First-principles data

MgCdZr2Zn2 in Imma, #74 was studied in r²SCAN, where its mean separation ⟨d⟩ between cadmium and its 12 closest neighbors equals 3.013 Å.